Relaxed structures from a DFT study of these cases:
- AlCl3 adsorbed on a full inhibitor layer of butanethiol (bound by BuSH → C4H9S* + ½ H2; 5.9 per nm²) on bare Mo(110)
- the reaction AlCl3 → AlCl* + Cl* + Cl* at a full inhibitor layer of butanethiol (bound by BuSH → C4H9S* + ½ H2; 5.9 per nm²) on bare Mo(110)
- the reaction [C4H9S]* + AlCl3 → Cl* + [C4H9S]AlCl2 at a full inhibitor layer of butanethiol (bound by BuSH → C4H9S* + ½ H2; 5.9 per nm²) on bare Mo(110)
- the reaction AlCl3 → AlCl2* + Cl* at a full inhibitor layer of butanethiol (bound by BuSH → C4H9S* + ½ H2; 5.9 per nm²) on bare Mo(110)
- AlCl3 adsorbed on a full inhibitor layer of butanethiol (bound by BuSH → C4H9S* + ½ H2; 5.9 per nm²), less one molecule per cell, on bare Mo(110)
- the reaction [C4H9S]* + AlCl3 → Cl* + [C4H9S]AlCl2* at a full inhibitor layer of butanethiol (bound by BuSH → C4H9S* + ½ H2; 5.9 per nm²), less one molecule per cell, on bare Mo(110)
- the reaction AlCl3 → AlCl3* (between the inhibitors) at a full inhibitor layer of butanethiol (bound by BuSH → C4H9S* + ½ H2; 5.9 per nm²), less one molecule per cell, on bare Mo(110)
- the reaction AlCl3 → AlCl2* + Cl* at a full inhibitor layer of butanethiol (bound by BuSH → C4H9S* + ½ H2; 5.9 per nm²), less one molecule per cell, on bare Mo(110)

They can include metastable forms and reference structures, such as a clean host or a free molecule. Learned potentials proposed many of the starting structures, and made any amorphous part.

A slab (C32H72Mo88S8), relaxed in r2SCAN+rVV10 with the first 44 atoms held:
200
Lattice="12.9631 0 0 -6.1003 11.8623 0 0 0 27.5" pbc="T T F"
Mo 6.482 0 6
Mo 9.15 0.539 6
Mo 11.819 1.078 6
Mo 1.525 1.618 6
Mo 4.194 2.157 6
Mo 6.863 2.696 6
Mo 9.532 3.235 6
Mo -0.762 3.774 6
Mo 1.906 4.314 6
Mo 4.575 4.853 6
Mo 7.244 5.392 6
Mo -3.05 5.931 6
Mo -0.381 6.47 6
Mo 2.288 7.01 6
Mo 4.957 7.549 6
Mo 7.625 8.088 6
Mo -2.669 8.627 6
Mo 0 9.166 6
Mo 2.669 9.706 6
Mo 5.338 10.245 6
Mo -4.957 10.784 6
Mo -2.288 11.323 6
Mo 0 0 8.223
Mo 2.669 0.539 8.223
Mo 5.338 1.078 8.223
Mo 8.007 1.618 8.223
Mo 10.676 2.157 8.223
Mo 0.381 2.696 8.223
Mo 3.05 3.235 8.223
Mo 5.719 3.774 8.223
Mo 8.388 4.314 8.223
Mo -1.906 4.853 8.223
Mo 0.763 5.392 8.223
Mo 3.431 5.931 8.223
Mo 6.1 6.47 8.223
Mo 8.769 7.01 8.223
Mo -1.525 7.549 8.223
Mo 1.144 8.088 8.223
Mo 3.813 8.627 8.223
Mo 6.482 9.166 8.223
Mo -3.813 9.706 8.223
Mo -1.144 10.245 8.223
Mo 1.525 10.784 8.223
Mo 4.194 11.323 8.223
Mo 11.792 1.1 10.425
Mo 6.837 2.721 10.442
Mo 1.876 4.335 10.428
Mo 7.247 5.375 10.449
Mo -3.054 5.955 10.444
Mo 2.313 6.994 10.428
Mo 7.606 8.092 10.446
Mo 2.654 9.704 10.447
Mo 5.345 10.226 10.445
Mo -4.948 10.787 10.445
Mo -2.305 11.349 10.421
Mo 0.399 11.842 10.434
Mo 9.143 0.536 10.459
Mo 1.535 1.618 10.455
Mo 4.187 2.163 10.462
Mo 9.539 3.23 10.479
Mo -0.787 3.766 10.473
Mo 4.557 4.851 10.459
Mo -0.38 6.476 10.477
Mo 4.977 7.548 10.465
Mo -2.654 8.617 10.459
Mo 0.012 9.167 10.46
Mo 12.953 0.001 12.542
Mo 5.33 1.056 12.568
Mo 7.969 1.588 12.558
Mo 0.385 2.695 12.595
Mo 3.059 3.255 12.62
Mo -1.886 4.826 12.625
Mo 0.823 5.408 12.594
Mo 3.407 5.878 12.606
Mo 6.096 6.465 12.607
Mo 8.812 6.971 12.611
Mo 1.193 8.047 12.609
Mo 3.821 8.601 12.6
Mo -3.784 9.692 12.551
Mo -1.136 10.261 12.555
Mo 4.216 11.275 12.569
Mo 5.755 3.79 12.727
Mo 8.373 4.326 12.652
Mo 6.531 9.189 12.707
Mo 2.63 0.509 12.762
Mo 10.615 2.098 12.76
Mo -1.498 7.554 12.757
Mo 1.533 10.791 12.775
S 0.131 9.312 14.345
S 9.168 0.589 14.386
S 3.969 1.907 14.364
S -1.078 3.419 14.42
S 5.266 7.918 14.411
S -4.915 10.965 14.4
S -2.853 6.685 14.631
S 7.2 3.723 14.734
H 6.672 5.907 15.679
H -2.706 8.802 15.84
H 2.193 3.501 15.894
H -0.997 11.307 15.911
H 1.134 0.883 15.974
H 3.72 4.331 16.009
C 7.257 5.053 16.026
H 5.54 9.643 16.031
H 8.305 5.358 16.084
C -3.141 7.827 16.078
H 8.738 7.95 16.14
C 5.629 8.556 16.114
C -5.284 11.703 16.073
H 6.587 11.695 16.133
C 9.054 1.126 16.166
H 9.619 2.058 16.199
C 3.87 2.205 16.198
C -1.409 3.953 16.164
H 10.467 4.07 16.212
H -0.973 4.954 16.211
C 0.123 9.506 16.188
H 8 1.381 16.299
H 6.671 8.298 16.322
H 0.681 11.56 16.307
C 3.141 3.508 16.449
H 4.907 2.224 16.544
H 1.106 9.169 16.526
H 3.361 1.342 16.636
H -0.632 8.811 16.555
C -0.187 10.944 16.556
H 3.654 8.209 16.863
H -3.563 10.983 17.136
H 2.928 11.043 17.104
H 4.51 11.807 17.072
C 9.541 0.146 17.211
H 11.675 2.061 17.2
H 0.211 2.969 17.175
H 4.781 6.9 17.187
C 4.689 7.993 17.156
C -0.875 3.073 17.271
H 5.681 4.399 17.335
H -1.493 7.097 17.259
C -2.583 7.202 17.343
H -4.986 9.973 17.313
C -4.651 11.014 17.26
C 6.77 4.519 17.363
H -2.965 6.18 17.434
H 7.185 3.516 17.53
H 1.202 5.11 17.54
H 2.735 5.937 17.759
C 2.87 3.781 17.924
C -0.579 11.132 18.025
C 2.131 5.1 18.116
H -1.624 10.83 18.155
H 5.554 0.34 18.259
H 2.28 2.958 18.342
H 6.82 6.439 18.337
H 1.436 0.915 18.486
H 3.811 3.79 18.485
C 7.16 5.416 18.533
C 4.972 8.584 18.533
H -2.568 9.009 18.512
H 4.894 9.673 18.468
C -5.021 11.743 18.55
C 9.292 0.736 18.602
H 9.734 1.737 18.637
C -1.22 3.693 18.627
H 8.253 5.467 18.593
C -2.93 7.98 18.605
H 6.849 11.809 18.61
H 8.213 0.884 18.73
H 10.652 3.776 18.712
H -0.844 4.721 18.654
H -4.021 8.051 18.689
H 6.012 8.376 18.812
H 0.147 9.279 18.9
H 1.344 10.567 18.861
C 0.284 10.357 19.013
H 1.884 5.283 19.165
H 2.992 8.271 19.362
C 4.036 8.058 19.611
H 4.131 6.975 19.713
H 4.814 11.627 19.671
H 11.921 1.89 19.824
C -0.666 2.915 19.812
H 0.424 2.866 19.771
H 5.503 4.905 19.837
H -1.266 7.267 19.797
H 3.279 10.777 19.793
H -3.387 11.036 19.793
C -4.479 11.09 19.813
C 3.734 11.768 19.757
C 6.595 4.929 19.86
C -2.355 7.343 19.862
H -4.859 10.072 19.923
H -2.747 6.332 20.003
H 0.037 10.614 20.045
H 6.942 3.916 20.081
H 4.249 8.506 20.583
H 9.64 0.395 20.714
H 6.896 5.573 20.69
H -4.768 11.654 20.702
H -0.943 3.384 20.759
H -2.595 7.924 20.755

A slab (AlC32Cl3H72Mo88S8), relaxed in r2SCAN+rVV10 with the first 44 atoms held:
204
Lattice="12.9631 0 0 -6.1003 11.8623 0 0 0 30" pbc="T T F"
Mo 6.482 0 6
Mo 9.15 0.539 6
Mo 11.819 1.078 6
Mo 1.525 1.618 6
Mo 4.194 2.157 6
Mo 6.863 2.696 6
Mo 9.532 3.235 6
Mo -0.762 3.774 6
Mo 1.906 4.314 6
Mo 4.575 4.853 6
Mo 7.244 5.392 6
Mo -3.05 5.931 6
Mo -0.381 6.47 6
Mo 2.288 7.01 6
Mo 4.957 7.549 6
Mo 7.625 8.088 6
Mo -2.669 8.627 6
Mo 0 9.166 6
Mo 2.669 9.706 6
Mo 5.338 10.245 6
Mo -4.957 10.784 6
Mo -2.288 11.323 6
Mo 0 0 8.223
Mo 2.669 0.539 8.223
Mo 5.338 1.078 8.223
Mo 8.007 1.618 8.223
Mo 10.676 2.157 8.223
Mo 0.381 2.696 8.223
Mo 3.05 3.235 8.223
Mo 5.719 3.774 8.223
Mo 8.388 4.314 8.223
Mo -1.906 4.853 8.223
Mo 0.763 5.392 8.223
Mo 3.431 5.931 8.223
Mo 6.1 6.47 8.223
Mo 8.769 7.01 8.223
Mo -1.525 7.549 8.223
Mo 1.144 8.088 8.223
Mo 3.813 8.627 8.223
Mo 6.482 9.166 8.223
Mo -3.813 9.706 8.223
Mo -1.144 10.245 8.223
Mo 1.525 10.784 8.223
Mo 4.194 11.323 8.223
Mo 9.138 0.543 10.431
Mo 11.803 1.111 10.407
Mo 6.84 2.713 10.403
Mo 1.903 4.313 10.44
Mo 4.524 4.864 10.42
Mo 7.262 5.371 10.439
Mo -0.404 6.461 10.442
Mo 4.983 7.555 10.44
Mo 7.619 8.099 10.422
Mo -2.661 8.641 10.438
Mo 2.663 9.723 10.442
Mo -4.953 10.774 10.439
Mo 6.487 0.004 10.465
Mo 1.547 1.622 10.47
Mo 4.185 2.128 10.469
Mo 9.55 3.265 10.54
Mo -0.765 3.771 10.502
Mo 9.907 5.915 10.49
Mo 2.297 7.029 10.476
Mo 0.016 9.187 10.464
Mo 5.35 10.224 10.453
Mo -2.273 11.338 10.466
Mo 5.714 3.755 12.513
Mo 6.1 6.463 12.546
Mo -3.796 9.662 12.533
Mo 4.298 11.331 12.54
Mo -6.088 11.853 12.545
Mo 8.008 1.584 12.591
Mo 0.346 2.657 12.605
Mo 3.499 5.923 12.588
Mo 8.81 6.97 12.569
Mo -1.566 7.633 12.603
Mo 1.166 8.004 12.574
Mo -1.05 10.279 12.642
Mo 2.642 0.503 12.69
Mo 5.333 1.056 12.681
Mo 10.651 2.103 12.682
Mo 3.03 3.217 12.734
Mo 0.835 5.424 12.676
Mo 3.843 8.636 12.717
Mo 1.611 10.78 12.705
Mo 8.242 4.271 12.772
Mo 6.53 9.183 12.767
Mo -1.799 4.955 12.964
S 9.043 0.346 14.381
S 5.345 7.78 14.414
S -5.186 10.686 14.417
S -1.121 3.144 14.518
S 6.832 3.067 14.492
S 9.322 5.589 14.481
S 3.655 1.679 14.556
Cl 2.442 4.869 14.598
Cl 2.177 9.058 14.568
Al -0.298 6.676 14.68
S -1.017 8.971 14.708
H -3.778 7.538 15.82
H 7.257 0.117 15.936
H 1.665 1.896 15.865
H -2.999 9.725 15.921
H 5.883 10.776 15.851
H 10.927 1.525 16.014
H 10.028 3.058 16.046
H 5.14 3.843 15.983
C 6.229 3.905 16.049
H 6.521 4.952 15.952
H 7.753 6.525 15.977
C 8.846 6.518 16.006
C 6.921 11.055 16.047
H 0.104 0.281 16.138
C 8.31 0.365 16.094
C 2.638 1.458 16.102
C 11.026 2.61 16.095
H 2.525 0.379 16.223
C 5.139 8.009 16.239
C -2.005 9.382 16.215
H 8.376 1.412 16.384
H 4.828 9.047 16.372
H 3.14 7.265 16.518
H -1.319 11.397 16.472
H 4.375 6.024 16.572
H 6.138 7.884 16.664
Cl 0.12 6.476 16.802
H -2.079 8.455 16.786
C 4.152 7.052 16.874
H -0.15 10.172 16.929
H 2.726 10.288 16.888
C -1.214 10.434 16.984
H 7.567 9.287 17.091
C 2.858 11.345 17.139
H 3.364 3.165 17.19
H 3.937 11.534 17.179
C 3.267 2.082 17.332
H -0.2 2.535 17.338
C -1.186 3.011 17.344
H 7.851 3.221 17.279
C 6.756 3.256 17.31
H -1.006 4.089 17.349
H -2.48 5.923 17.257
C 9.39 5.964 17.303
C 7.498 10.366 17.262
H 6.421 2.214 17.351
H 9.039 4.937 17.45
H -4.441 10.709 17.429
H 4.281 1.686 17.465
H -3.657 7.855 18.33
H 5.639 10.296 18.336
C 4.211 7.164 18.396
H 1.147 11.515 18.429
H 1.474 2.3 18.491
H 6.698 5.01 18.548
C 8.963 6.826 18.489
H 7.868 6.879 18.524
C -1.61 10.541 18.459
C 6.662 10.648 18.508
C 2.233 11.637 18.505
H 2.232 0.728 18.645
H 10.826 1.522 18.582
C 2.442 1.802 18.587
C 11.012 2.603 18.601
H 10.025 3.08 18.583
C 6.319 3.983 18.576
H 5.227 4.062 18.592
H -2.7 10.588 18.551
H 3.093 5.338 18.724
H 5.193 6.819 18.742
H 4.143 8.219 18.687
H 6.593 11.734 18.651
H 8.502 0.827 18.757
H 2.125 6.795 18.846
H -1.392 8.419 18.902
H -1.234 11.488 18.863
C 3.104 6.372 19.078
C -1.072 9.386 19.296
H 0.021 9.384 19.291
H 2.58 9.693 19.4
C 2.769 10.747 19.617
H 7.246 8.906 19.659
H 3.848 10.873 19.739
C 6.808 3.284 19.837
H -2.368 6.27 19.795
C 9.503 6.302 19.811
C 7.223 9.994 19.763
C 3.121 2.253 19.872
H 6.427 2.261 19.887
C -1.223 2.98 19.884
H 7.9 3.224 19.853
H 3.312 3.329 19.865
H -0.997 4.049 19.902
H 4.081 1.747 20.006
H -0.276 2.442 19.971
H 9.145 5.287 20.006
H -4.718 10.329 19.959
H 3.226 6.359 20.163
H -1.407 9.452 20.333
H 9.197 6.933 20.648
H 6.62 10.233 20.641
H 2.297 10.978 20.574
H 2.504 2.033 20.746
H 6.487 3.806 20.74
H 11.143 2.745 20.767

A slab (C28ClH63Mo88S7), relaxed in r2SCAN+rVV10 with the first 44 atoms held:
187
Lattice="12.9631 0 0 -6.1003 11.8623 0 0 0 30" pbc="T T F"
Mo 6.482 0 6
Mo 9.15 0.539 6
Mo 11.819 1.078 6
Mo 1.525 1.618 6
Mo 4.194 2.157 6
Mo 6.863 2.696 6
Mo 9.532 3.235 6
Mo -0.762 3.774 6
Mo 1.906 4.314 6
Mo 4.575 4.853 6
Mo 7.244 5.392 6
Mo -3.05 5.931 6
Mo -0.381 6.47 6
Mo 2.288 7.01 6
Mo 4.957 7.549 6
Mo 7.625 8.088 6
Mo -2.669 8.627 6
Mo 0 9.166 6
Mo 2.669 9.706 6
Mo 5.338 10.245 6
Mo -4.957 10.784 6
Mo -2.288 11.323 6
Mo 0 0 8.223
Mo 2.669 0.539 8.223
Mo 5.338 1.078 8.223
Mo 8.007 1.618 8.223
Mo 10.676 2.157 8.223
Mo 0.381 2.696 8.223
Mo 3.05 3.235 8.223
Mo 5.719 3.774 8.223
Mo 8.388 4.314 8.223
Mo -1.906 4.853 8.223
Mo 0.763 5.392 8.223
Mo 3.431 5.931 8.223
Mo 6.1 6.47 8.223
Mo 8.769 7.01 8.223
Mo -1.525 7.549 8.223
Mo 1.144 8.088 8.223
Mo 3.813 8.627 8.223
Mo 6.482 9.166 8.223
Mo -3.813 9.706 8.223
Mo -1.144 10.245 8.223
Mo 1.525 10.784 8.223
Mo 4.194 11.323 8.223
Mo 9.139 0.54 10.431
Mo 11.802 1.1 10.424
Mo 6.836 2.723 10.428
Mo 1.899 4.335 10.446
Mo 7.254 5.369 10.426
Mo 9.911 5.931 10.447
Mo -2.659 8.614 10.429
Mo 2.648 9.722 10.44
Mo 5.361 10.227 10.434
Mo 0.394 11.849 10.437
Mo 1.548 1.613 10.459
Mo 4.185 2.16 10.477
Mo 9.556 3.24 10.477
Mo -0.769 3.76 10.47
Mo 4.546 4.862 10.469
Mo -0.381 6.454 10.476
Mo 2.297 7.01 10.454
Mo 4.97 7.555 10.459
Mo 7.608 8.092 10.459
Mo 0.009 9.17 10.467
Mo -4.958 10.776 10.455
Mo -2.289 11.324 10.457
Mo 12.949 0 12.541
Mo 7.98 1.614 12.549
Mo 5.316 1.075 12.575
Mo 0.396 2.72 12.61
Mo 8.366 4.31 12.632
Mo 0.834 5.45 12.585
Mo 6.121 6.469 12.587
Mo 8.755 6.97 12.604
Mo -1.505 7.521 12.597
Mo 1.105 8.085 12.646
Mo 3.827 8.639 12.553
Mo -3.745 9.684 12.564
Mo -1.123 10.204 12.608
Mo 4.223 11.301 12.568
Mo 2.634 0.493 12.745
Mo 10.65 2.119 12.665
Mo 3.057 3.263 12.656
Mo 5.764 3.79 12.706
Mo 3.415 5.926 12.665
Mo 1.557 10.817 12.691
Mo -1.914 4.837 12.757
Mo 6.522 9.197 12.798
S -5.031 10.759 14.35
S 8.982 0.399 14.353
S 3.897 1.772 14.4
S 5.115 7.752 14.358
S -1.067 3.229 14.463
S -2.73 6.518 14.479
Cl 0.454 9.644 14.65
S 7.221 3.657 14.697
H 7.336 5.951 15.487
H 4.134 5.486 15.652
H -2.27 8.528 15.659
H -0.14 7.172 15.824
H 11.366 1.389 15.876
H 2.85 6.647 15.901
C 7.202 4.986 15.986
C -2.256 7.487 15.992
C 11.406 2.462 16.082
H 7.475 0.081 16.17
H 3.806 0.242 16.216
C 8.55 0.275 16.153
C 3.788 1.336 16.198
C 4.816 7.453 16.166
C -5.348 11.001 16.167
H 0.939 0.203 16.34
H 10.398 2.824 16.296
C 3.818 6.318 16.299
H 6.546 10.807 16.289
H 6.209 4.952 16.443
H 2.965 10.083 16.426
H 5.883 1.648 16.483
H 9.263 4.843 16.544
H 8.738 1.268 16.57
H 2.815 1.687 16.557
C -0.918 7.119 16.594
H 5.784 7.219 16.615
H 4.445 8.394 16.575
H -3.071 7.333 16.705
H 4.306 11.193 16.665
H -3.443 10.233 16.779
H 0.441 2.554 16.851
H 4.9 3.021 16.926
H 8.213 9.07 16.873
C 3.234 11.054 16.857
C 4.945 1.927 16.974
C 8.282 4.733 17.021
H -0.935 6.083 16.953
H 2.836 3.888 17.113
C -4.497 10.121 17.053
C -0.577 2.779 17.191
H 8.218 3.694 17.371
H -0.595 3.852 17.412
H 1.616 5.102 17.442
H -0.693 9.103 17.376
H 1.556 8.018 17.526
C 3.647 5.8 17.722
C -0.592 8.074 17.742
C 2.58 4.715 17.779
H 8.158 6.707 17.876
H 4.605 5.407 18.086
H 12.089 0.914 18.218
C 8.185 5.667 18.223
C 0.804 7.876 18.308
C 4.964 1.474 18.43
H 3.382 6.623 18.394
C 2.979 11.061 18.361
H 4.999 0.378 18.465
C -0.885 1.984 18.457
H -1.338 7.953 18.535
C -4.678 10.464 18.529
H 1.912 10.893 18.547
H 7.092 1.743 18.724
H 7.231 5.499 18.738
H -2.665 5.675 18.703
H 0.928 6.869 18.712
H -4.461 11.529 18.675
H 9.306 0.196 18.756
H 11.058 2.213 18.789
H 2.455 4.318 18.789
H 3.567 9.011 18.759
H 7.234 10.326 18.808
H 4.027 1.768 18.919
H 4.875 10.181 18.926
H 1.015 8.585 19.111
C 3.808 10.02 19.1
C 6.152 2.053 19.188
H 6.123 3.146 19.178
C 9.342 5.472 19.194
H -2.731 9.809 19.21
H 1.125 2.058 19.258
H -3.973 8.562 19.296
C -3.785 9.629 19.435
C 0.102 2.275 19.578
H 9.371 4.442 19.558
H 0.067 3.328 19.868
H 9.265 6.13 20.062
H 6.168 1.727 20.229
H 3.635 10.058 20.177
H -0.106 1.674 20.465
H -3.948 9.865 20.488

A molecule (AlC4Cl2H9S), relaxed in r2SCAN+rVV10:
17
AlC4Cl2H9S
C -0.442 0.147 2.131
C -0.551 1.289 1.128
C 0.034 0.96 -0.246
C -0.743 -0.129 -0.966
S -0.125 -0.442 -2.676
H -1.027 -0.722 1.828
H 0.596 -0.176 2.241
H -0.802 0.454 3.114
H -0.028 2.166 1.52
H -1.599 1.587 1.013
H 0.047 1.856 -0.872
H 1.076 0.641 -0.131
H -1.785 0.166 -1.105
H -0.734 -1.066 -0.412
Al 1.502 -1.792 -2.304
Cl 2.673 -2.459 -3.885
Cl 1.907 -2.48 -0.377
